Compound, Space group, System, Method, Remark, Result
cubic Ir7Zr4Ge6, "Im-3m, #229", -, GGA-PBEsol, -, mean density of states in a window of roughly ±0.4 eV centred on E_F 0.302 states/eV per atom
cubic MoWNbTa, "F-43m, #216", -, TM, -, mean density of states in a window of roughly ±0.4 eV centred on E_F 0.751 states/eV per atom
tetragonal AgGdMg2, "I4/mmm, #139", -, PBEsol+U+SOC, -, mean density of states in a window of roughly ±0.4 eV centred on E_F 0.473 states/eV per atom; max. atomic spin moment m_s 7.018 μ_B; largest magnitude of the atomic orbital moment μ_L 0.012 μ_B
triclinic C20H20AsF6O4S12, "P-1, #2", at 1 GPa, r2SCAN+D3(BJ), -, mean density of states in a window of roughly ±0.4 eV centred on E_F 0.068 states/eV per atom
CaMg2Hf9C3, P-3m1, -, r²SCAN, -, mean density of states in a window of roughly ±0.4 eV centred on E_F 0.575 states/eV per atom
tetragonal AlIn3La12, "P4/mmm, #123", -, r²SCAN, -, mean density of states in a window of roughly ±0.4 eV centred on E_F 1.167 states/eV per atom
trigonal NiSb4Te7, "P-3m1, #164", -, LDA, "doubtful: the average over energy may be far from the value at the Fermi level itself, and can even change the other way", mean density of states in a window of roughly ±0.4 eV centred on E_F 0.459 states/eV per atom
triclinic Ni2CoSb8, "P-1, #2", -, r²SCAN, -, mean density of states in a window of roughly ±0.4 eV centred on E_F 0.450 states/eV per atom; G_H 33.48 GPa; Young's modulus (Voigt–Reuss–Hill average) 88.37 GPa; Poisson's ratio ν_H in the Hill approximation 0.320; aggregate compressional wave velocity V_P 4.029 km/s; transverse wave speed c_T in a polycrystalline solid 2.075 km/s
tetragonal ZnLi3Ir8Ge4, "I4/mmm, #139", lattice parameters set to Co8Li3ZnGe4 values, HSE, -, mean density of states in a window of roughly ±0.4 eV centred on E_F 0.134 states/eV per atom
trigonal TaW3S2Se4Te2, "P3m1, #156", "P3m1-ordered, unlike-pair fraction 0%", mBEEF, -, mean density of states in a window of roughly ±0.4 eV centred on E_F 0.277 states/eV per atom
C12H16Cl2AuN4O2, P-1, -1.6% biaxial strain in the (001) plane, GAM, "doubtful: the average over energy may be far from the value at the Fermi level itself, and can even change the other way", mean density of states in a window of roughly ±0.4 eV centred on E_F 0.073 states/eV per atom
hexagonal In9Ir2Sr, "P6/mmm, #191", +2.4% biaxial (11-20) strain at constant perpendicular cell length, LDA, -, mean density of states in a window of roughly ±0.4 eV centred on E_F 0.358 states/eV per atom
orthorhombic Au2V, "Cmcm, #63", -, GGA-PBEsol, -, mean density of states in a window of roughly ±0.4 eV centred on E_F 0.935 states/eV per atom; max. atomic spin moment m_s 1.859 μ_B
rhombohedral GeSi4C2, "R3m, #160", "(0001) biaxial strain, ε = +0.5%", GFN1-xTB (tight binding), -, mean density of states in a window of roughly ±0.4 eV centred on E_F 0.170 states/eV per atom
tetragonal AlNi12Si3, "P4/mmm, #123", +4.5% uniaxial strain parallel to [001], HSE, -, mean density of states in a window of roughly ±0.4 eV centred on E_F 0.490 states/eV per atom; strain energy E_s 10.69 meV/atom; σ_uniaxial (tensile > 0) 8.212 GPa
Ge3Pb8C, P3m1, -, HSE, -, mean density of states in a window of roughly ±0.4 eV centred on E_F 0.218 states/eV per atom
orthorhombic Bi2Ti, "Pnma, #62", -, LDA, -, mean density of states in a window of roughly ±0.4 eV centred on E_F 0.675 states/eV per atom
monoclinic Au2AgPd4, "C2, #5", ordered Imm2 structure, SCAN+rVV10, -, mean density of states in a window of roughly ±0.4 eV centred on E_F 1.016 states/eV per atom
trigonal Hg2Mg4STe5, "P3m1, #156", -, optB88-vdW, -, mean density of states in a window of roughly ±0.4 eV centred on E_F 0.339 states/eV per atom
trigonal WV3Si2C6, "P3m1, #156", "P3m1-ordered, unlike-pair fraction 17%", rMS-RPBEl, "doubtful: the average over energy may be far from the value at the Fermi level itself, and can even change the other way", mean density of states in a window of roughly ±0.4 eV centred on E_F 0.466 states/eV per atom
C13H6Te12, P-1, -, vdW-DF-cx, -, mean density of states in a window of roughly ±0.4 eV centred on E_F 0.121 states/eV per atom
monoclinic MoTi2HfC2N2, "C2, #5", ordered Imm2 structure, TASK, -, mean density of states in a window of roughly ±0.4 eV centred on E_F 0.325 states/eV per atom
CoZn13, C2/m, -, vdW-DF-cx, -, mean density of states in a window of roughly ±0.4 eV centred on E_F 0.230 states/eV per atom
cubic Ga12W, "Im-3, #204", -, GGA-PBEsol, -, mean density of states in a window of roughly ±0.4 eV centred on E_F 0.318 states/eV per atom